Calculated properties

| compound | symmetry | system | method | result |
|---|---|---|---|---|
| orthorhombic NbSnTiZn | Pmmm | neutral antisite Sn on the Zn sublattice (SnZn), 32 atoms per supercell | r2SCAN+SOC | electronic density of states near the Fermi level (within about 0.4 eV) 0.470 states/eV per atom |
| Ba2InSe4 | P21/m | - | PET-OMAD-S (machine-learned potential) | arithmetic mean of the Voigt and Reuss shear moduli 14.89 GPa; VRH Young's modulus 38.57 GPa; largest normal-mode wavenumber at the simulation cell's Brillouin-zone center 228.3 cm^-1; isotropic Poisson ratio (VRH) 0.295; speed of sound (longitudinal, polycrystalline) 3.057 km s⁻¹; polycrystalline transverse sound velocity 1.647 km s⁻¹ |
| tetragonal InTi2W | P4/mmm | neutral vacancy on the Ti sublattice (VTi), 32-atom cell, μ_i = μ_i(pure element) | r2SCAN | ΔE_f 3.25 eV |
| Rh5Ni4 | I4/mmm | (101) surface, 9.9 Å film | PET-OMat-S (machine-learned potential) | surface energy per unit area 2.12 J m-2 |
| MgTl2Cl4 | C2/m | - | HSE06 | heat of formation -1.47 eV atom⁻¹ |
| hexagonal CoCuIn2 | P6/mmm | Al dopant on an In site (AlIn) (next to 3 Co, 3 Cu and 3 In), 1 in every 18 substituted | r2SCAN | electronic density of states near the Fermi level (within about 0.4 eV) 0.364 states/eV per atom; spin polarization around the Fermi energy -26.53 %; total spin moment m_s of the cell 13.01 μ_B; largest atomic spin magnetic moment 1.638 μ_B |
| Mn2CoGe | F-43m | - | r2SCAN | electronic density of states near the Fermi level (within about 0.4 eV) 0.602 states/eV per atom; spin polarization around the Fermi energy -38.38 %; largest atomic spin magnetic moment 3.832 μ_B |
| V4Mo5 | I4/mmm | (110) surface, 19.4 Å film | PBEsol | electronic density of states near the Fermi level (within about 0.2 eV) 0.716 states/eV per atom |